We ran r²SCAN+D3(BJ) on a two-dimensional crystal of VSn2S4Se2 (C2/m, No. 12) (1 monolayer) and found that its net magnetic moment is 0.11 μB per atom.
When the (110) surface of NpO2 (Fm-3m) (3.8 Å film) is calculated with PBEsol+U, the net magnetic moment is 1.00 μB per atom.
We ran r²SCAN on FeBiO4 (Cmmm, No. 65) and found that its net magnetic moment is 0.82 μB per atom.
When NbV3Cr2Co2 (I4mm, No. 107) is calculated with r²SCAN+rVV10 (remark: doubtful), the net magnetic moment is 0.29 μB per atom.
When the (100) surface of CsVS3 (P-1, No. 2) (film thickness 10.3 Å) is calculated with r²SCAN, the net magnetic moment is 0.20 μB per atom.
We ran LDA on a two-dimensional crystal of Mo2VSe6 (Cm, No. 8) (2 monolayers) and found that its net magnetic moment is 0.08 μB per atom.
We ran HSE06 on a sheet of MnRhCl6 (C2) (1 layer) and found that its net magnetic moment is 0.50 μB per atom.
We ran HSE06 on a thin (10-10)-oriented layer of Mn2Ge (approximately 14 Å thick, with Fe on the outermost Mn sites) and found that its net magnetic moment is 2.24 μB per atom.
When the (110) surface of Pt4NiAg (P4/mmm) (5.8 Å film) is calculated with BEEF-vdW, the net magnetic moment is 0.20 μB per atom.
When the (110) surface of Sn2MnTe4 (C2/m, No. 12) (film thickness 11.7 Å) is calculated with HSEsol, the net magnetic moment is 0.56 μB per atom.
When the (110) surface of Co5Pt4 (I4/mmm, No. 139) (film thickness 11.1 Å) is calculated with PBEsol, the net magnetic moment is 1.19 μB per atom.
We ran PBEsol on the (100) surface of Sc2Mn2CSi2 (I4/mmm, No. 139) (film thickness 7.5 Å) and found that its net magnetic moment is 0.23 μB per atom.